Calculated properties

Within optB88-vdW, a neutral vanadium-on-Nb antisite defect in cubic intermetallic TiNbV4 (F-43m) (24-atom cell, μi = μi(pure element)) is found to have an E_form of 0.56 eV.

A neutral Cs vacancy in triclinic CsH2N (P1) (52-atom cell, μi = μi(pure element)) was studied in GGA-PBEsol, where its E_form equals 2.47 eV.

A neutral W-on-Ge antisite in WRuGe2 (Fm-3m) (32-atom cell, from the pure elements) was studied in PET-OMat-S (machine-learned potential), where its E_form equals 0.02 eV.

A neutral C vacancy in hexagonal Nb4Ta2CN5 (P-6m2) (48-atom cell, μi = μi(pure element)) was studied in PET-OMat-S (machine-learned potential), where its E_form equals 2.49 eV.

Within r²SCAN, a neutral Au vacancy in orthorhombic lanthanum gold sulfide LaAuS2 (Pmma) (32-atom cell, μi = μi(pure element)) is found to have an E_form of 1.18 eV.

Within r2SCAN+rVV10, a neutral Ti vacancy (site 3 of 3) in ZrTi3Fe4 (P4/mmm) (32-atom cell, from the pure elements) is found to have an E_form of 4.70 eV.

Within r2SCAN+D3(BJ), a neutral Zr interstitial in YZrP2 (R-3m) (28-atom cell, from the pure elements) is found to have an E_form of 5.32 eV.

Within vdW-DF-cx, a neutral Pt-on-Mo antisite defect (site 5 of 5) in monoclinic intermetallic WMo8Pt3 (P2/m) (24-atom cell, μi = μi(pure element)) (remark: doubtful: it includes the strain energy of another functional's geometry) is found to have an E_form of -0.76 eV.

Within HSE, a neutral O vacancy (next to 2 Ir and 1 Ti) in TiIrO4 (Pmn21) (48-atom cell, from the pure elements) (remark: doubtful: it includes the strain energy of another functional's geometry) is found to have an E_form of 3.37 eV.

A neutral Mg vacancy in tetragonal intermetallic MgYSn2 (I-42m) (32-atom cell, μi = μi(pure element)) was studied in r2SCAN+rVV10, where its E_form equals 1.41 eV.

The neutral S self-interstitial in monoclinic Zn5CdS5Se (Cm) (36-atom cell, μi = μi(pure element)) was studied in r²SCAN, where its E_form equals 1.79 eV.

Within r2SCAN+SOC, a neutral C interstitial in orthorhombic intermetallic Ti5Ru6Al (Immm) (24-atom cell, μi = μi(pure element)) (remark: doubtful: it includes the strain energy of another functional's geometry) is found to have an E_form of 1.92 eV.

A neutral Ca vacancy in cubic intermetallic CaAg5 (F-43m) (24-atom simulation cell, Ca-rich chemical potentials) was studied in MACE-MPA-0 (machine-learned potential), where its E_form equals 2.56 eV.

A neutral Ni vacancy in hexagonal intermetallic CaNi2Ga (P63/mmc) (32-atom cell, μi = μi(pure element)) was studied in optB86b-vdW (remark: doubtful: it includes the strain energy of another functional's geometry), where its E_form equals 0.72 eV.

Within BEEF-vdW, a neutral Mo-on-Ta antisite defect (next to 8 W) in triclinic intermetallic Ta3W3Mo2 (P-1) (32-atom cell, μi = μi(pure element)) (remark: doubtful: it includes the strain energy of another functional's geometry) is found to have an E_form of 0.10 eV.

A neutral H interstitial in simple hexagonal graphite (C) (72-atom cell, μi = μi(pure element)) was studied in TM (remark: doubtful: it includes the strain energy of another functional's geometry), where its E_form equals 2.64 eV.

A neutral C-on-Ge antisite (next to 2 C) in Ge2Si3C5 (Imm2) (50-atom cell, from the pure elements) was studied in PET-OMat-S (machine-learned potential), where its E_form equals 0.16 eV.

Within HSE, a neutral Se vacancy (site 1 of 3) in SrY4Se5 (R-3m) (30-atom cell, from the pure elements) (remark: doubtful: it includes the strain energy of another functional's geometry) is found to have an E_form of 4.08 eV.

A neutral Se-on-S antisite defect (next to 4 Mg) in trigonal Cd3Mg3S2Se4 (P3m1) (36-atom cell, μi = μi(pure element)) was studied in SevenNet-l3i5+D3(BJ) (machine-learned potential), where its E_form equals 0.47 eV.

A neutral Te-on-Pd antisite defect (next to 2 Sb and 4 Te) in trigonal Pd2SbTe3 (P-3) (36-atom cell, μi = μi(pure element)) was studied in GGA-PBEsol, where its E_form equals 1.60 eV.

Within r²SCAN, a neutral Mn-on-Pd antisite defect in tetragonal strontium palladium manganese germanide SrPdMnGe2 (I-4m2) (25-atom cell, μi = μi(pure element)) (remark: doubtful: the run may have ended in a false, metastable or unconverged electronic or spin state) is found to have an E_form of 0.92 eV.

A neutral F vacancy (site 3 of 3) in orthorhombic cesium scandium fluoride CsSc2F7 (Cmmm) (30-atom cell, μi = μi(pure element)) was studied in r2SCAN+D3(BJ) (remark: doubtful: it includes the strain energy of another functional's geometry), where its E_form equals 6.34 eV.

Within BEEF-vdW, a neutral Cr vacancy in trigonal tantalum chromium aluminum carbide Ta3CrAl2C2 (P3m1) (32-atom cell, μi = μi(pure element)) (remark: doubtful: it includes the strain energy of another functional's geometry) is found to have an E_form of 1.94 eV.

Within vdW-DF-C09, a neutral N interstitial in orthorhombic titanium molybdenum silicide TiMoSi (Pnma) (24-atom cell, μi = μi(pure element)) (remark: doubtful: it includes the strain energy of another functional's geometry) is found to have an E_form of -0.82 eV.

Within rev-vdW-DF2, a neutral Se vacancy in WSeTe (Pmmn) (24-atom cell, from the pure elements) is found to have an E_form of 3.19 eV.

A neutral Rh vacancy in orthorhombic Al3NiRh2TiHf2 (Amm2) (27-atom cell, μi = μi(pure element)) was studied in GGA-PBEsol, where its E_form equals 3.11 eV.

Within GGA-PBEsol, the neutral Mo self-interstitial in hexagonal hafnium molybdenum nitride HfMoN2 (P-6m2) (32-atom cell, μi = μi(pure element)) is found to have an E_form of 4.39 eV.

Within r²SCAN, a neutral Ni interstitial in hexagonal barium calcium ruthenium oxide Ba3CaRu2O9 (P63/mmc) (30-atom cell, μi = μi(pure element)) (remark: not the ground state) is found to have an E_form of 1.38 eV.

Within GGA-PBEsol, a neutral O vacancy (4-fold site) in Ca2PtO4 (Cmmm) (28-atom cell, from the pure elements) is found to have an E_form of 2.82 eV.

A neutral N-on-C antisite defect in rhombohedral TaZr3C2N2 (R-3m) (32-atom cell, μi = μi(pure element)) was studied in GGA-PBEsol, where its E_form equals -1.45 eV.

A neutral Sc-on-Y antisite defect in orthorhombic Al3Cu2NiScY2 (Amm2) (36-atom cell, μi = μi(pure element)) was studied in r2SCAN+rVV10+SOC (remark: doubtful: it includes the strain energy of another functional's geometry), where its E_form equals 0.03 eV.

A neutral La-on-Al antisite defect (next to 12 Al, 1 La and 1 Rh) in triclinic intermetallic LaRhAl11 (P-1) (26-atom cell, μi = μi(pure element)) was studied in r²SCAN, where its E_form equals 0.57 eV.